- Al2O3 on Al0.25Ga0.75N(0001), mean line of the regular Al atoms inside the Al0.25Ga0.75N in a stack: PBEsol on HSE06 geometries (remark: one small model of the interface; the glass has partly ordered; the frozen core made Al's shifts 12% off in test molecules) standard deviation over atoms of the initial-state Al 2p shift 0.08 eV
- TiN(001)–amorphous Al2O3–TiN(001) junction, mean line of the regular Al atoms 3 to 5.5 Å from the metal in the amorphous Al2O3 in a stack: PBEsol on r²SCAN geometries (remark: one small model of the interface; the stack has a lower, rebuilt form; the frozen core made Al's shifts 12% off in test molecules) standard deviation over atoms of the initial-state Al 2p shift 0.40 eV